Calculated properties

Within DFT (r2SCAN), Mg<sub>3</sub>ZnSc<sub>8</sub>Se<sub>16</sub> (P-4m2) is found to have a net magnetization of 0.00 μB/atom.

Within DFT (r2SCAN), the (12-3) TlCuZn<sub>12</sub>S<sub>14</sub> surface (P1) is found to have a γ<sub>surf</sub> of 0.54 J m⁻².